- chalcopyrite ZnSiP₂, ε_[110] = -1%, uniaxial: r²SCAN lattice constant a 5.350 Å, lattice constant c 10.51 Å, density 3.430 g/cm³, mean distance to the nearest neighbour 2.276 Å, shortest distance from P to its first shell of neighbours 2.251 Å, longest distance from P to its first shell of neighbours 2.360 Å [measured: unstrained ZnSiP2 (I-42d): density = 3.39 g/cm³ (X-ray); unstrained ZnSiP2 (chalcopyrite, I-42d): a = 5.4, c = 10.441 Å (298 K)]
- Mg₃Nb₂O₈ in C2/m, -4.5% strain along [001], no Poisson relaxation: HISS lowest optical phonon at the zone centre (negative if imaginary) 131.2 cm⁻¹
- Ca₄AuCu in I422, +1% equibiaxial strain in (001): SevenNet-0 (machine-learned potential) volume 29.5 Å³ per atom
- Sr2Zn4AlGaGe2 in Amm2: vdW-DF3-opt2 energy of formation -0.40 eV per atom
- Hf₅Pd in P4/mmm: r2SCAN-L volume 20.9 Å³ per atom
- RbTaF₃ in Pm-3m, biaxially strained by -2.25% in the (001) plane, cell otherwise fixed: AM05 calculated band gap 0.00 eV
- AgHfSb in P4/nmm: PBEsol energy of formation -0.21 eV per atom
- Sn₂Te₅ in C2/m: PBEsol (remark: without LO-TO splitting) top optical phonon 167 cm⁻¹
- Sb₂SnSe₅ in P1, -2.4% equibiaxial strain in (001): r2SCAN+D3(BJ) (remark: without LO-TO splitting) top optical phonon 251 cm⁻¹
- LuScAs2O8 in I-4m2, +4.5% shear strain between [001] and [100]: HSE06 calculated smallest direct gap 5.921 eV
- CoPdNi2 in P4/mmm: r2SCAN-L (remark: doubtful: the cell isn't fully relaxed) density of states within about 0.2 eV of the Fermi level 1.428 states/eV per atom, mean Fermi velocity 2.344 10⁵ m/s, spin polarisation near the Fermi level -79.17 %, largest spin moment on one atom 1.912 μB
- SrSnSe₂ in R-3m: PBEsol energy of formation -1.21 eV per atom
- Be2Pb2P3Sb in C2, on the lattice of Be2Sn2P3Sb: r²SCAN lowest optical phonon at the zone centre (negative if imaginary) 61.01 cm⁻¹
- YLaSi₂ in Pmc2₁, cell parameters taken from CaLaSi₂: r²SCAN resistivity at 300 K 55.7 μΩ cm
- Mg3ZnO2S2 in C2: r²SCAN (remark: without LO-TO splitting) top optical phonon 515 cm⁻¹
- double perovskite Sr₂AlTaO₆, +2% equibiaxial strain in (110): PET-OMat-S+D3(BJ) (machine-learned potential) energy relative to the unstrained cell 10.42 meV/atom, mean in-plane stress, positive in tension 6.755 GPa